First-principles data

Crystal; Space group; Case; Functional; Remark; Work function [eV]
CuNiZr2; P2_1/m; (0 0 1)-oriented surface, film thickness 5.9 Å; r²SCAN+rVV10+SOC; -; 3.16
Al2Ga2Mg; I4/mmm; (1 0 0)-oriented surface, film thickness 6.2 Å; HISS; doubtful; 4.50
AgPt5Mg6; -; (001) surface slab, ~14 Å thick ({101} of the parent tetragonal lattice), outermost Mg replaced by Zn; r2SCAN; -; 4.74
RhPt3; P4/mmm; (110) surface, 7.8 Å film; LDA; -; 5.73
Ag2Sc2C; R-3m; (10-11)-oriented surface, film thickness 11.2 Å; HSE06; doubtful: the cells may differ in a second way, such as a distortion that only some of them made, so their differences needn't come from the stated change; 2.98
Cu2HfSc3; P4/mmm; (1 1 0)-oriented surface, film thickness 6.8 Å; r2SCAN; -; 3.41
CuSc3Mg3Ge2; P-62m; (10-10)-oriented surface, film thickness 18.1 Å; PBEsol; -; 3.31
Y3Fe4Ga4; I-43m; (001) surface, 7.3 Å film; HSE12; doubtful; 4.47
AuMgBa2; R3m; (11-20)-oriented surface, film thickness 14.2 Å; PBEsol; -; 2.78
TiSe2; P6_3/mmc; atomically thin sheet, 3 ML; LDA+SOC; -; 5.66
Au6Zr2Sc; C2/m; (1 0 0)-oriented surface, film thickness 8.6 Å; HSE06; -; 3.71
Al3Rh2Ir; P4/mmm; (1 0 1)-oriented surface, film thickness 11.3 Å; r2SCAN; -; 3.93
Mo2ZrSe4Te2; -; neutral Mo vacancy (next to 3 Se and 3 Te) in a sheet, 27-atom supercell; LDA; doubtful; 5.07
NiPd3Co2; P3m1; (11-20)-oriented surface, film thickness 6.6 Å; HSE06; -; 4.41
Cu2NiSc3; Cmmm; (0 1 0)-oriented surface, film thickness 6.7 Å; LDA; -; 3.70
ordered Ba0.5Sr0.5F; -; (11-20) surface slab, ~9 Å thick, indexed on the ordered crystal's axes, outermost Ba replaced by Mg; r2SCAN; -; 2.47
Al2AuTi3; Cmmm; (0 1 0)-oriented surface, film thickness 5.9 Å; BLYP; -; 3.64
Co2Fe3; I4/mmm; (0 0 1)-oriented surface, film thickness 14.1 Å; HSE06; doubtful; 3.60
Pt3Co; -; (111) surface slab, thickness of about 11 Å, with substitution of the outermost Co by Fe; r2SCAN; -; 5.36
Rh2Ir7; P-31m; (0001)-oriented surface, film thickness 13.2 Å; PBEsol; -; 5.61
gamma-CuTi-type AgTi; -; (1 0 1)-oriented surface, film thickness 13.5 Å; LDA; -; 4.42
VMoS4; -; neutral S vacancy (next to 2 Mo and 1 V) in a sheet, 36-atom supercell; LDA; -; 5.92
Fe4Pt3Ni; P4/mmm; (110) surface, 3.8 Å film; PBEsol; -; 5.03
Zn5Pd; Cmmm; (0 1 0)-oriented surface, film thickness 5.8 Å; HSE06; -; 4.29